{"formula": "MgCdTeSe", "sg": "R3m", "xc": "HSE", "calculated bandgap [eV]": 1.83}
{"formula": "LaAlGe₂O₇", "sg": "P2₁/c", "xc": "r²SCAN", "number of electrons in occupied 4s states per Ge atom": 0.5, "VBM-referenced center of mass of the occupied Ge 4s partial DOS [eV]": -7.30, "number of electrons in occupied 4p states per Ge atom": 1.0, "VBM-referenced center of mass of the occupied Ge 4p partial DOS [eV]": -4.13, "number of electrons in occupied 2p states per O atom": 5.0, "VBM-referenced center of mass of the occupied O 2p partial DOS [eV]": -2.42}
{"formula": "Sr₂MnO₃Cl", "sg": "P4/nmm", "xc": "HSE", "calculated smallest direct gap [eV]": 0.98}
{"formula": "Rb₂Cu₂ThS₄", "sg": "C2/m", "xc": "r2SCAN shifted to the HSE06 gap", "refractive index at 589 nm normal to the ab plane": 2.29, "b-axis refractive index at 589 nm": 2.50, "refractive index along the a axis at 589 nm": 2.61}
{"formula": "Hg3GeSe2F6", "sg": "P-3m1", "xc": "r2SCAN with spin–orbit coupling", "energy separation of the spin-split valence bands [meV]": 0.00, "linear spin-splitting coefficient for holes [eV Å]": 0.00, "conduction band spin-splitting energy [meV]": 0.00, "CB spin-splitting coefficient α [eV Å]": 0.00}
{"formula": "Ti₃MnNi₂Ga₃", "sg": "P6̄2m", "xc": "r²SCAN", "mean Ti spin moment together with the spin it induces in its surroundings [Bohr magnetons]": 0.17, "mean Mn spin moment together with the spin it induces in its surroundings [Bohr magnetons]": 0.20, "mean Ni spin moment together with the spin it induces in its surroundings [Bohr magnetons]": 0.19}
{"formula": "PuVCl₅", "sg": "P2₁/m", "xc": "r2SCAN+U+rVV10", "valence band DOS mass [m₀]": 8.0, "valence-band effective DOS at 300 K [per cm³]": 5.6e+20, "separation of the two highest valence bands in the VBM spin channel [eV]": 0.00}
{"formula": "C9H11AlO2Se", "sg": "P-1", "xc": "r2SCAN+rVV10 shifted to the HSE06 gap", "n(589 nm) at 51° from the b axis": 1.67, "n(589 nm) at 39° from the b axis": 1.76, "n (λ = 589 nm, E at 38° to a)": 1.88}